{"formula": "BaZnAlGa2", "sg": "Imm2", "xc": "r2SCAN", "formation energy [eV atom⁻¹]": -0.41}
{"formula": "Ti4AuAsO2", "sg": "P-6m2", "xc": "LAK", "remark": "doubtful: it includes the strain energy of another functional's geometry", "formation energy [eV atom⁻¹]": -1.48}
{"formula": "Hf3Br2Cl4", "sg": "P3m1", "xc": "rev-vdW-DF2", "formation energy [eV atom⁻¹]": -1.61}
{"formula": "NaFeP", "sg": "P4/nmm", "xc": "vdW-DF-cx", "formation energy [eV atom⁻¹]": -0.48}
{"formula": "Pd5Ni2Si2Ge2", "sg": "P3m1", "xc": "r2SCAN", "formation energy [eV atom⁻¹]": -0.36}
{"formula": "Co2Cu3Ni3", "sg": "Pm", "xc": "PET-OMat-S (machine-learned potential)", "formation energy [eV atom⁻¹]": 0.07}
{"formula": "Au3PTe2S2", "sg": "Pc", "xc": "PBEsol", "formation energy [eV atom⁻¹]": 0.03}
{"formula": "Ru3NiAl6", "sg": "Amm2", "xc": "PET-OMat-S (machine-learned potential)", "formation energy [eV atom⁻¹]": -0.64}
{"formula": "Sc5In3", "sg": "Cmmm", "xc": "PBEsol", "formation energy [eV atom⁻¹]": -0.39}
{"formula": "Sn2GeTe6", "sg": "R-3", "xc": "r2SCAN", "remark": "doubtful: it includes the strain energy of another functional's geometry", "formation energy [eV atom⁻¹]": -0.05}
{"formula": "Be8HfSc3", "sg": "Fmmm", "xc": "HSE06", "remark": "doubtful: it includes the strain energy of another functional's geometry", "formation energy [eV atom⁻¹]": -0.10}
{"formula": "CsInTe", "sg": "Cmcm", "xc": "r2SCAN", "formation energy [eV atom⁻¹]": -0.84}